DFT results

| Compound | System | Theory | Remark | Effective phonon energy at charge 0, 0/-1 configuration coordinate [meV] | S (q = -1, from the q = 0 geometry) | Effective phonon energy at charge -1, 0/-1 configuration coordinate [meV] |
|---|---|---|---|---|---|---|
| baddeleyite-type hafnium oxide | magnesium on the hafnium site, N↑ − N↓ equivalent to 0 μB at q = 0 and 1 μB at q = -1 | DD-r2SCAN | one charge is never the lowest (negative U); one vibration describes it poorly; such values missed their lab check | 83 | 120 | 35 |